RhSr2H5 (space group I4mm, tetragonal) by DFT-HSE06 => a 5.332 angstrom, unit cell dimension c 7.749 angstrom, volumetric mass density 4.268 g/cm3, mean distance to the closest neighbouring atom 1.937 angstrom, average distance from Sr to its 10 nearest neighbors 2.703 angstrom [measured: RhSr2H5 (fluorite-type metal lattice, Fm-3m): density = 4.2 g/cm³]
AlCo2Zr2 (space group P4/mbm, tetragonal), neutral antisite Al on the Zr sublattice, 30-atom cell by DFT-PBEsol => D(E) averaged from about 0.4 eV below to about 0.4 eV above EF 0.964 states/eV per atom
TaSc6O12 (space group R-3, rhombohedral) by DFT-PBEsol => calculated energy band gap 0.0 eV
WO3 (space group P-421m), Sc substituting for W, 1 in 8 by DD-PBE0 (remark: doubtful) => calculated largest energy gap near the Fermi level 1.451 eV [measured: undoped WO3 (P21/c): band gap = 2.7 eV (indirect)]
ordered In0.25Al0.75P (space group Cm, monoclinic) by DFT-HSE06 => a 14.61 angstrom, unit-cell parameter b 3.937 angstrom, unit cell dimension c 6.819 angstrom, volumetric mass density 3.057 g/cm3, mean distance to the closest neighbouring atom 2.388 angstrom, β angle of the conventional unit cell 117.7 °
Sc8As3Te3Se (space group R-3m, rhombohedral), neutral Te vacancy, 30-atom cell, from the pure elements by SCAN+rVV10 (remark: doubtful: it includes the strain energy of another functional's geometry) => ΔEf 3.6 eV
Ir6Hf3Sc2Y (space group Immm, orthorhombic) by DFT-HSE06 => D(E) averaged from about 0.4 eV below to about 0.4 eV above EF 0.345 states/eV per atom, excess enthalpy over a mechanical mixture of I4/mmm ScHfIr2 and I4/mmm YHfIr2 3.886 meV atom⁻¹
ordered Ga0.75Al0.25N (space group I-42m, tetragonal), neutral antisite Al on the Ga sublattice (site 1 of 2), 32-atom cell, from the pure elements by PBEsol+D3(BJ) (remark: doubtful: it includes the strain energy of another functional's geometry) => ΔEf -1.8 eV
Al3CuAg3 (space group I4mm, tetragonal), (1 1 0) facet, 6.3 Å film by DFT-r2SCAN => mean distance to the closest neighbouring atom 2.654 angstrom, film thickness t from the outermost nuclear positions 4.545 angstrom, shortest interatomic contact 2.448 angstrom
ordered Si0.5Ge0.1875Sn0.3125 (space group P1, triclinic), B dopant on a Si site (site 5 of 8), 1 in 16 by r2SCAN+rVV10+SOC => calculated energy separation between the highest filled and lowest empty states 0.000 eV
TiScO (space group P4/nmm, tetragonal) by v2-sregTM => D(E) averaged from about 0.4 eV below to about 0.4 eV above EF 0.815 states/eV per atom
Ta3V2C5, (100) film, about 9 Å thick ({211} on the underlying cubic axes), with W for the outermost Ta by DFT (LDA) => D(E) averaged from about 0.2 eV below to about 0.2 eV above EF 0.442 states/eV per atom